r²SCAN run on LuFe₂Si₂ (I4/mmm) finished: mass density = 7.61 g/cm³, cohesive energy of the solid = 5.16 eV/atom, total density of states (TDOS) at EF = 0.30 per eV per atom
r²SCAN run on Li₆TeO₆ (R-3) finished: mass density = 3.52 g/cm³, decomposition energy ΔEd (compound minus competing phases) = -37 meV/atom, cohesive energy of the solid = 4.17 eV/atom
r²SCAN run on Li6BN3 (R-3) finished: mass density = 1.77 g/cm³, cohesive energy of the solid = 3.65 eV/atom
r²SCAN run on MgNbO₃ (P-1) finished: mass density = 4.95 g/cm³, cohesive energy of the solid = 6.19 eV/atom
rev-vdW-DF2 run on CsCl-type CsBr (Pm-3m) finished: mass density = 4.53 g/cm³ [experiment: density 4.456 g/cm³ (single crystal, 298 K)]
PBE run on NaMn₄As₃ (P4/mmm) finished: mass density = 5.39 g/cm³, decomposition energy ΔEd (compound minus competing phases) = 105 meV/atom, cohesive energy of the solid = 3.38 eV/atom, total density of states (TDOS) at EF = 0.38 per eV per atom
r2SCAN+rVV10 run on Bi2O2Se (Pnma) finished: mass density = 8.87 g/cm³, decomposition energy ΔEd (compound minus competing phases) = 99 meV/atom, cohesive energy of the solid = 3.72 eV/atom
PBE run on CdFe₂SiO₆ (P-1) finished: mass density = 4.50 g/cm³, decomposition energy ΔEd (compound minus competing phases) = 40 meV/atom, cohesive energy of the solid = 5.04 eV/atom
r²SCAN run on Nb2PbC (P-3m1) finished: mass density = 9.34 g/cm³, decomposition energy ΔEd (compound minus competing phases) = 83 meV/atom, cohesive energy of the solid = 6.18 eV/atom, total density of states (TDOS) at EF = 0.40 per eV per atom
rev-vdW-DF2 run on Lu₂H₂TeSe (Pmc2₁) finished: mass density = 9.22 g/cm³, decomposition energy ΔEd (compound minus competing phases) = 19 meV/atom
PBE run on CrFeB₂ (I4₁md) finished: mass density = 6.53 g/cm³, decomposition energy ΔEd (compound minus competing phases) = 24 meV/atom, cohesive energy of the solid = 5.82 eV/atom, total density of states (TDOS) at EF = 0.51 per eV per atom
r²SCAN run on TcO(SO₄) (C2/c) finished: mass density = 3.97 g/cm³, cohesive energy of the solid = 4.71 eV/atom
PBE run on CsVP₂S₇ (C2) finished: mass density = 2.57 g/cm³, decomposition energy ΔEd (compound minus competing phases) = -3 meV/atom, cohesive energy of the solid = 3.76 eV/atom
r²SCAN run on KTcO(AsO4) (C2/c) finished: mass density = 4.56 g/cm³, decomposition energy ΔEd (compound minus competing phases) = 24 meV/atom, cohesive energy of the solid = 4.68 eV/atom
r²SCAN run on NaAlTe2 (I4/mcm) finished: mass density = 4.31 g/cm³, decomposition energy ΔEd (compound minus competing phases) = 12 meV/atom, cohesive energy of the solid = 3.13 eV/atom
r²SCAN run on Cu₂ZnTiS₄ (Pmn2₁) finished: mass density = 4.05 g/cm³, decomposition energy ΔEd (compound minus competing phases) = 40 meV/atom, cohesive energy of the solid = 4.12 eV/atom
r²SCAN run on MnCo₄Ga (Cmmm) finished: mass density = 8.53 g/cm³, decomposition energy ΔEd (compound minus competing phases) = 13 meV/atom, cohesive energy of the solid = 4.31 eV/atom, total density of states (TDOS) at EF = 0.69 per eV per atom
PBEsol run on SrRh2Sb2 (P3221) finished: mass density = 7.45 g/cm³, total density of states (TDOS) at EF = 0.084 per eV per atom
r²SCAN run on NaLu2AuTe4 (R3m) finished: mass density = 7.36 g/cm³, decomposition energy ΔEd (compound minus competing phases) = 71 meV/atom, cohesive energy of the solid = 3.96 eV/atom
r2SCAN+rVV10 run on Rb₂FeBr₅ (I4mm) finished: mass density = 3.74 g/cm³, cohesive energy of the solid = 3.11 eV/atom
r2SCAN+U run on elpasolite Cs₂KCoF₆, non-spin-polarized finished: mass density = 4.54 g/cm³
PBE run on Y₃Ga₄ (Immm) finished: mass density = 5.64 g/cm³, decomposition energy ΔEd (compound minus competing phases) = 8 meV/atom, cohesive energy of the solid = 3.96 eV/atom, total density of states (TDOS) at EF = 0.75 per eV per atom
r²SCAN run on Cs₂LiPO₄ (Cmc2₁) finished: mass density = 4.30 g/cm³, decomposition energy ΔEd (compound minus competing phases) = -20 meV/atom, cohesive energy of the solid = 4.66 eV/atom
r²SCAN run on PrNi₃O₆ (C2) finished: mass density = 5.67 g/cm³, decomposition energy ΔEd (compound minus competing phases) = 80 meV/atom
r2SCAN+rVV10 run on CaMgS2 (R-3m) finished: mass density = 2.66 g/cm³, decomposition energy ΔEd (compound minus competing phases) = 27 meV/atom, cohesive energy of the solid = 4.61 eV/atom
r2SCAN+U+rVV10 run on NaMnTiI₆ (P312) finished: mass density = 4.62 g/cm³, decomposition energy ΔEd (compound minus competing phases) = 33 meV/atom
r²SCAN run on Au₄In₇ (P-43m) finished: mass density = 9.58 g/cm³, decomposition energy ΔEd (compound minus competing phases) = 82 meV/atom, cohesive energy of the solid = 2.99 eV/atom, total density of states (TDOS) at EF = 0.38 per eV per atom
r2SCAN+U run on CrAsO₄ (I4₁md) finished: mass density = 5.51 g/cm³, decomposition energy ΔEd (compound minus competing phases) = 7 meV/atom
r²SCAN run on NaOsAsO₆ (P312), non-spin-polarized finished: mass density = 5.66 g/cm³, cohesive energy of the solid = 4.54 eV/atom, total density of states (TDOS) at EF = 0.173 per eV per atom
PBEsol run on Hf₉Ta₃Re₂ (P6₃/mmc) finished: mass density = 14.88 g/cm³, total density of states (TDOS) at EF = 0.94 per eV per atom
r2SCAN+U run on ZrVO₄ (Cmmm) finished: mass density = 5.03 g/cm³, decomposition energy ΔEd (compound minus competing phases) = 96 meV/atom
r²SCAN run on KMn4AsS3 (Cmmm) finished: mass density = 3.57 g/cm³, decomposition energy ΔEd (compound minus competing phases) = 40 meV/atom, cohesive energy of the solid = 3.81 eV/atom